Calculated properties

With r2SCAN+rVV10, we obtain for a rearranged configuration of F-bearing a-HfO2 after F-for-O substitution (2.5 O nm⁻², 2 F per O) (surface area of 1.20 nm² per cell) (remark: a rebuilt layer, which a real surface needn't reach; one patch of a glass that a learned potential made; the slab may be too thin) a number of broken back bonds per cell of 5.